Calculated properties

La2ZnCdSi2 in Imm2, 1 + 1 superlattice | r2SCAN | Cd–neighbour distance averaged over the 3 closest atoms: 2.590 Å